* NbTiTe4 [C2/m, no. 12], no spin: r²SCAN+D4 volume 28 Å^3/atom
* Nb2Ti7C6Sb2 [C2/m, no. 12]: DFT-r2SCAN total magnetic moment per atom 0.0 μ_B/atom
* ordered MoTe1.5Se0.5 [R3m, no. 160]: r²SCAN+rVV10 ΔEf -0.4 eV atom⁻¹
* ThSc11N12 [C2/m, no. 12]: DFT-r2SCAN total magnetic moment per atom 0.0 μ_B/atom